Simulation summary

r2SCAN meta-GGA gives body-centered cubic Au a density of states within about 0.4 eV of the Fermi level of 0.293 states/eV per atom.
DFT (PBE) predicts that a neutral Cu vacancy (8-fold site) in BaCu$_3$Ga$_4$ (P4/mmm, tetragonal) (32-atom supercell) has a density of states within about 0.4 eV of the Fermi level of 0.459 states/eV per atom.
DFT (PBE) predicts that a neutral Ru vacancy (site 3 of 5) in TiTaNb3Ru5 (Pm) (30-atom cell) (remark: doubtful: the average over energy may be far from the value at the Fermi level itself, and can even change the other way) has a density of states within about 0.4 eV of the Fermi level of 0.638 states/eV per atom.
DFT-LDA predicts that a neutral V-on-Mo antisite in MoVSSe3 (P3m1) (24-atom cell) has a density of states within about 0.4 eV of the Fermi level of 0.510 states/eV per atom, a spin polarisation near the Fermi level of -12.64 %, a net spin moment of the cell of 2.639 μB and a largest spin moment on one atom of 0.696 μB.
r2SCAN+D3(BJ)-ATM predicts that F replacing O (5-fold site) in Ti$_4$O$_5$ (I4/m, tetragonal) (substitution level 1/20) has a density of states within about 0.4 eV of the Fermi level of 0.393 states/eV per atom.
DFT (PBEsol) predicts that Mo replacing Ta in TiTaAl$_2$ (Pmmm, orthorhombic) (substitution level 1/8) has a density of states within about 0.4 eV of the Fermi level of 0.650 states/eV per atom.
r2SCAN meta-GGA gives Mo$_3$CrN$_4$ (P-6m2, hexagonal) a density of states within about 0.4 eV of the Fermi level of 0.533 states/eV per atom.
optB86b-vdW gives AlB2-type YB$_2$ (P6/mmm, hexagonal) a density of states within about 0.4 eV of the Fermi level of 0.334 states/eV per atom.
DFT (PBEsol) predicts that W substituting for Nb in Hf2Ti2NbN5 (R3m) (1 in 4) has a density of states within about 0.4 eV of the Fermi level of 0.381 states/eV per atom.
r2SCAN+D3(BJ) predicts that a neutral Y vacancy in L12 YIn$_3$ (32-atom supercell) has a density of states within about 0.4 eV of the Fermi level of 0.426 states/eV per atom.
DFT (PBE) predicts that ZrZnP (P31m) has a density of states within about 0.4 eV of the Fermi level of 0.537 states/eV per atom.
LDA (VWN) predicts that Hf4CN3 (Pm-3m) has a density of states within about 0.4 eV of the Fermi level of 0.287 states/eV per atom.
DFT (PBE) gives a neutral P-on-Ti antisite in TiAgZn3P4 (P-43m) (36-atom cell) (remark: doubtful) a density of states within about 0.4 eV of the Fermi level of 0.311 states/eV per atom.
optB88-vdW predicts that SnGe (P3m1, trigonal) has a density of states within about 0.4 eV of the Fermi level of 0.159 states/eV per atom.
DFT (PBE) gives Sn substituting for Sb in InGaAsSb (P3m1) (11.1% Sn) a density of states within about 0.4 eV of the Fermi level of 0.163 states/eV per atom.
DFT (PBE) gives C15 CaPt$_2$ (Fd-3m, cubic) a density of states within about 0.4 eV of the Fermi level of 0.604 states/eV per atom.
DFT-LDA gives TiNiSi2 (P4/mmm) a density of states within about 0.4 eV of the Fermi level of 0.494 states/eV per atom, a shear modulus (Hill average) of 56.21 GPa, a Young's modulus (Hill average) of 152.7 GPa, an elastic constant C11 of 227.4 GPa, an elastic constant C12 of 183.2 GPa and an elastic constant C13 of 125.0 GPa.
DFT (PBE) gives Ti replacing Hf in rock-salt HfC (substitution level 1/16) a density of states within about 0.4 eV of the Fermi level of 0.143 states/eV per atom.
DFT (PBE) predicts that SnGe$_2$ (C2/m, monoclinic) has a density of states within about 0.4 eV of the Fermi level of 0.085 states/eV per atom.
DFT (PBE) predicts that a neutral Si vacancy in FeB-type HfSi (Pnma, orthorhombic) (32-atom supercell) has a density of states within about 0.4 eV of the Fermi level of 0.416 states/eV per atom.
PBE+D3(BJ) predicts that B replacing O in AgO (P4$_2$/mmc, tetragonal) (25% B-doped, under -0.8% (001) epitaxial strain) (remark: doubtful: the average over energy may be far from the value at the Fermi level itself, and can even change the other way) has a density of states within about 0.4 eV of the Fermi level of 0.272 states/eV per atom.
DFT (PBEsol) gives Si replacing C in TaNbC$_2$ (R-3m, rhombohedral) (substitution level 1/14) a density of states within about 0.4 eV of the Fermi level of 0.340 states/eV per atom.
DFT (PBE) gives As replacing Se (next to 3 Nb) in ScNbS$_2$Se$_2$ (P3m1, trigonal) (substitution level 1/8) a density of states within about 0.4 eV of the Fermi level of 0.578 states/eV per atom.
DFT (PBEsol) predicts that δ-TiN has a density of states within about 0.4 eV of the Fermi level of 0.429 states/eV per atom.
DFT (PBEsol) predicts that a neutral Ge vacancy in Mn$_3$Ge (Pm-3m, cubic) (32-atom supercell) has a density of states within about 0.4 eV of the Fermi level of 1.246 states/eV per atom, a spin polarisation near the Fermi level of 41.74 % and a largest spin moment on one atom of 1.868 μB.
DFT-LDA gives PtHg$_4$ (Im-3m, cubic) a density of states within about 0.4 eV of the Fermi level of 0.051 states/eV per atom.
SCAN gives anti-NiAs-type NbN a density of states within about 0.4 eV of the Fermi level of 0.182 states/eV per atom.
r2SCAN meta-GGA gives MnFeTi2O6 (R3) a density of states within about 0.4 eV of the Fermi level of 0.234 states/eV per atom, a spin polarisation near the Fermi level of 76.32 % and a largest spin moment on one atom of 3.806 μB.
DFT (PBEsol) gives WN (P6$_3$mc, hexagonal) a density of states within about 0.4 eV of the Fermi level of 0.680 states/eV per atom.
r2SCAN meta-GGA gives Pt$_2$IrNiSi$_4$ (Pm, monoclinic) a density of states within about 0.4 eV of the Fermi level of 0.223 states/eV per atom.
r2SCAN meta-GGA gives Si replacing Al (next to 8 Al and 4 Ta) in Ta$_3$Al$_5$ (P4/mmm, tetragonal) (dopant: Si, 10%) a density of states within about 0.4 eV of the Fermi level of 0.423 states/eV per atom.
vdW-DF2 predicts that Ru5Si3 (Pbam) has a density of states within about 0.4 eV of the Fermi level of 0.721 states/eV per atom.